Computed values

Calculations on Ba5Co5O14 (P-3m1) with LDA+U yield a largest single-site spin moment (m_max) of 2.978 Bohr magnetons.
With DFT (r2SCAN), we obtain for a neutral Na-on-La antisite (site 1 of 2) in NaLa2TaO6 (R3) (30-atom cell) (remark: doubtful: the cell, or its vacuum, may be too small for this result) a largest single-site spin moment (m_max) of 0.670 Bohr magnetons.